DFT results

| compound | space group | case | method | result |
|---|---|---|---|---|
| SiSn | R3m, no. 160 | - | PBEsol | hole effective mass (harmonic mean over directions) 0.094 m₀ |
| HgCl | I4/mmm | +2% biaxial strain in the (100) plane | SevenNet-0+D3(BJ) (machine-learned potential) | strain energy 1.668 meV atom⁻¹; mean in-plane stress (negative in compression) 0.519 GPa |